| formula | symmetry | theory | result |
|---|---|---|---|
| Mg14ZrCu | Amm2 | r2SCAN meta-GGA | permittivity at 633 nm (ε1) -25; permittivity at 633 nm (ε2) 20 |
| Ga2Sr6N | Fm-3m, #225 | r2SCAN meta-GGA | elastic constant (C11) 40.9 GPa; elastic constant (C12) 18.3 GPa; elastic constant (C44) 23.1 GPa |
| ordered Hf1.5Zr0.5Zn | P4/mmm, #123 | r2SCAN meta-GGA | volume 19.5 Å³/atom |
| PtFe8 | I4/mmm, #139 | r2SCAN meta-GGA | site moments (Pt) 0.55 μB |